Simulation summary

| formula | case | theory | remark | energy relative to the polar Pca21 phase [meV per formula unit] |
|---|---|---|---|---|
| monoclinic HfO2, space group P21/c, doped with sodium (6.25% of cation sites) and containing 4.69% compensating oxygen vacancies | σ = 0, single SQS configuration, Hf30Na2O61 | DFT (r2SCAN) | not checked against measurements | -49.5 |
| antipolar orthorhombic (Pbca) HfO2 co-doped with 3.12 cat.% Ba and 6.25 cat.% Ta | σ = 0, single SQS configuration, Hf29Ta2BaO64 | DFT (LDA) | not checked against measurements | -19.5 |
| Al/W co-doped tetragonal ZrO2 (P42/nmc) with 6.25% Al and 3.12% W on the cation sites | σ = 0, single SQS configuration, Zr29Al2WO64 | r2SCAN+rVV10 | this method missed its lab check; the tetragonal cell is distorted, and is tetragonal only on average | -13.9 |
| monoclinic (P21/c) ZrO2 with La on 6.25% of the cation sites and Mo on 3.12% of the cation sites | stress-free, one quasi-random Zr29La2MoO64 cell | r2SCAN+rVV10 | not checked against measurements | -13.7 |
| antipolar orthorhombic (Pbca) HfO2 with Al on 12.5% of the cation sites and W on 6.25% of the cation sites | stress-free, one quasi-random Hf26Al4W2O64 cell | DFT (PBEsol) | not checked against measurements | 16.9 |
| monoclinic (P21/c) HfO2 with Sc on 3.12% of cation sites and H on 1.56% of anion sites | σ = 0, single SQS configuration, Hf31ScO63H | DFT (PBEsol) | not checked against measurements | -62.5 |
| Hf0.5Zr0.5O2 in the orthorhombic Pbcn structure with 6.25% Sr and 12.5% Ta substitution on the cation sublattice | σ = 0, single SQS configuration, Hf13Zr13Ta4Sr2O64 | DFT (r2SCAN) | not checked against measurements | 8.5 |
| antipolar orthorhombic (Pbca) ZrO2 co-doped with 9.38 cat.% La and 9.38 cat.% V | σ = 0, single SQS configuration, Zr26La3V3O64 | r2SCAN+rVV10 | not checked against measurements; the polar phase is strongly distorted | 33.0 |